{"compound": "In2AlGaP2As2", "space_group": "Fmm2", "system": "Fe substituting for Al, 1 in 4", "method": "r2SCAN+rVV10", "M_tot per cell [μB]": 5, "largest single-site spin moment (m_max) [μB]": 3.502}
{"compound": "Ge7Si5", "space_group": "P1", "system": "neutral Ge vacancy (V_Ge) (site 2 of 7), 24-site supercell, μ_Si at the Si-rich limit", "method": "GGA-PBE", "ΔE_f [eV]": 2.97}
{"compound": "TiSnS3Se", "space_group": "P3m1", "system": "neutral S vacancy (V_S) (site 2 of 3), calculated in a cell of 24 atoms", "method": "PBE+D3(BJ)", "average outward relaxation of the first-neighbor shell around the defect [Å]": 0.262, "largest host-atom relaxation distance [Å]": 0.263}
{"compound": "TiNbInC", "space_group": "P-6m2", "method": "GGA-PBEsol", "mean density of states in a window of roughly ±0.4 eV centred on E_F [states/eV per atom]": 0.372}